Computed values

| formula | space group | system | method | remark | result |
|---|---|---|---|---|---|
| HfAg2BaTeS2Se | No. 1 | - | GGA-PBEsol | doubtful | m_h* (harmonic average over directions) 0.659 m_0 |
| CdRbCl2Br | No. 123 | +1% [001] uniaxial strain | r²SCAN+D3(BJ) | - | m_h* (harmonic average over directions) 0.557 m_0; E(ε) − E(0) 0.384 meV/atom; σ (uniaxial, tension positive) 0.528 GPa |